Crystal & Symmetry & Theory & Result & observed \\
\hline
CoO$_{6}$SbSr$_{2}$ & P-1 & r2SCAN meta-GGA & largest atom-resolved magnetic moment 2.94 Bohr magnetons; μ_0M_s 0.00 T; energy advantage of parallel spin alignment over the best alternative arrangement -28 meV per magnetic atom & - \\
CoGeLa & P4/nmm & GGA-PBE & largest atom-resolved magnetic moment 0.53 Bohr magnetons; μ_0M_s 0.08 T; magnitude of the spin polarisation of the Fermi-level density of states 14 %; energy advantage of parallel spin alignment over the best alternative arrangement 1 meV per magnetic atom & - \\
YTaO3(TeO3) & P21 & GGA-PBE & computed minimum direct band gap 3.22 eV & - \\
AgCl$_{7}$Fe$_{2}$ & C2/c & r²SCAN+U+rVV10 & magnetic moment 0.00 μB per atom & - \\
Cl$_{6}$Eu$_{2}$Mg & P-3 & r2SCAN meta-GGA & formation energy from the elements -2.51 eV atom⁻¹ & - \\
YFe3Ir2 & P6/mmm & GGA-PBE & formation energy from the elements -0.22 eV atom⁻¹ & - \\
CrLuO$_{3}$ & Pnma & HSE06 hybrid DFT & computed minimum direct band gap 4.53 eV; D$_{calc}$ 8.60 g/cm³ & - \\
IrLiO$_{3}$ & C2/m & r2SCAN meta-GGA & mean atomic volume 11.5 Å3/atom & - \\
Au$_{4}$In$_{6}$Rb & P-6m2 & GGA-PBE & magnetic moment 0.00 μB per atom & - \\
Li$_{2}$PbRh & F-43m & r2SCAN meta-GGA & computed bandgap energy 0.00 eV & - \\
Ba2InReO6 & Fm-3m & r2SCAN meta-GGA & D$_{calc}$ 7.96 g/cm³; energy of cohesion 5.49 eV atom⁻¹ & - \\
GeNi$_{2}$Se$_{4}$ & P-4m2 & r²SCAN+rVV10 & D$_{calc}$ 5.63 g/cm³; energy relative to the most stable decomposition products 100 meV/atom; energy of cohesion 3.78 eV atom⁻¹; DOS(E$_{F}$) 0.36 per eV per atom & - \\
Cl$_{5}$Nb & P-1 & r²SCAN+rVV10 & formation energy from the elements -1.58 eV atom⁻¹ & Cl5Nb (monoclinic, C2/m): formation enthalpy = -797.5 kJ/mol, or -1.378 eV/atom (298 K) \\
BiCaK & P4/nmm & DD-r²SCANH with spin-orbit coupling & computed bandgap energy 1.76 eV & - \\
Ag$_{2}$Cl$_{6}$Tc & Fm-3m & r²SCAN+rVV10 & mean atomic volume 22.5 Å3/atom & - \\
Se$_{4}$SiTl$_{2}$Zn & I-42m & HSE06 hybrid DFT & computed minimum direct band gap 1.02 eV & - \\